We ran r2SCAN on interfacial B at coincident Rh(111)/w-AlN(000-1) (N-terminated) (one solute atom per 0.75 nm², matched at 4:3 surface cells, rotated by 30°, AlN strained by -0.1% and -0.1%) (remark: not checked against measurements; an idealized interface, with no sites tried inside the AlN; includes a transfer of charge that parted faces wouldn't have) and found that its free-surface segregation energy from an interstitial site in bulk Rh (negative if bound), solute on the AlN fracture surface is -3.13 eV. When O at the coincidence-lattice interface between Rh(111) and Si-terminated 3C-SiC(111) (one solute atom per 0.75 nm², matched at 4:3 surface cells, rotated by 30°, SiC strained by 0.7% and 0.7%) is calculated with r2SCAN (remark: not checked against measurements; an idealized interface, with no sites tried inside the SiC; the conductor would break within itself first), the free-surface segregation energy from an interstitial site in bulk Rh (negative if bound), solute on the Rh fracture surface is -3.22 eV. When boron at the coincidence-lattice interface of rhodium (111) with the tantalum-terminated (0001) face of WC-type TaN (one solute atom per 1.00 nm², matched at 16:13 surface cells, rotated by 13.9°, TaN strained by 1.5% and 1.5%) is calculated with r2SCAN (remark: not checked against measurements; an idealized interface, with no sites tried inside the TaN; the host has moments that may be an artifact; the conductor would break within itself first), the free-surface segregation energy from an interstitial site in bulk Rh (negative if bound), solute on the Rh fracture surface is -0.33 eV. We ran r2SCAN on H at the Rh/TiN coincidence phase boundary with (111) planes facing each other and Ti-terminated TiN (one solute atom per 1.00 nm², matched at 16:13 surface cells, rotated by 13.9°, TiN strained by -0.4% and -0.4%) (remark: not checked against measurements; an idealized interface, with no sites tried inside the TiN; the conductor would break within itself first) and found that its free-surface segregation energy from an interstitial site in bulk Rh (negative if bound), solute on the Rh fracture surface is -0.87 eV. When hydrogen impurity at the CSL Σ3 (112)[1-10] symmetric tilt boundary in face-centred cubic rhodium (one solute atom per 0.71 nm²) is calculated with r2SCAN (remark: not checked against measurements), the segregation energy to the free surface from an interstitial site in bulk rhodium, solute left where cleavage leaves it (negative if bound) is -0.81 eV.